DFT-r2SCAN predicts that SnCuAgTi [F-43m, no. 216] has an enthalpy of formation of 0.08 eV/atom.
MACE-MPA-0 (machine-learned potential) predicts that InZnCuTi [F-43m, no. 216] has a VRH shear modulus G of 33.18 GPa, a Hill-averaged Young's modulus of 88.86 GPa, an elastic stiffness constant C11 of 103.8 GPa, an elastic stiffness constant C12 of 86.01 GPa, an elastic stiffness constant C44 of 73.36 GPa and a Voigt-Reuss-Hill Poisson ratio ν_VRH of 0.339.
DFT-r2SCAN predicts that Cu4MnSe4 [I-42m] (remark: without LO-TO splitting) has a top zone-centre optical mode of 249 1/cm.
MEAM (force field) predicts that Ni2CoMn3 [P4/mmm, no. 123] has a Γ-point frequency of the computational cell's topmost phonon branch of 293.2 1/cm.
DFT-PBEsol gives Pd5In7 [I4mm] a bulk modulus K of 102 GPa.
MACE-MPA-0 (machine-learned potential) predicts that AlGaN2 [R-3m, no. 166] (ε_[0001] = +2.25%, uniaxial) has a volume per atom of 9.2 Å^3/atom.
r²SCAN+rVV10 gives AlNiRuTi [F-43m, no. 216] (in the TiFeNiAl lattice) a calculated VBM–CBM gap of 0.00 eV.
DFT-PBEsol predicts that NaGeP [P3m1, no. 156] has an orientationally averaged electronic relative permittivity εr,∞ of 10.85 and a directionally averaged long-wavelength refractive index of 3.294.